formula  system  method  remark  result
gaseous RuF3Cl⁻  quartet, anion of: chlorotrifluororuthenium  ωB97X-D3(BJ)  -  max. Hirshfeld spin on any one F atom 0.14; Hirshfeld spin density on Cl 0.12
gaseous MoF5(NHtBu)⁺  doublet, cation of: (tert-butylamido)pentafluoromolybdenum  ωB97X-D3(BJ)  the ion is at best metastable  max. Hirshfeld spin on any one F atom 0.02; Hirshfeld spin population on the tert-butylamido ligand 0.93
gaseous RuF2(OH)⁻  quintet, anion of: difluoro(hydroxo)ruthenium  ωB97X-D3(BJ)  a ground state's spin is unsure  max. Hirshfeld spin on any one F atom 0.20; Hirshfeld ρs(OH ligand) 0.20
gaseous NbF3Cl2⁻  doublet, anion of: dichlorotrifluoroniobium  ωB97X-D3(BJ)  -  max. Hirshfeld spin on any one F atom 0.04; Hirshfeld spin on each Cl 0.05
gaseous TaF5(AsH3)⁻  doublet, anion of: (arsine)pentafluorotantalum  ωB97X-D3(BJ)  -  max. Hirshfeld spin on any one F atom 0.06; Hirshfeld spin population on the arsine ligand 0.14
gaseous SF3Cl⁻  doublet, anion of: chlorotrifluorosulfur  ωB97X-D3(BJ)  -  max. Hirshfeld spin on any one F atom 0.09; Hirshfeld spin density on Cl 0.23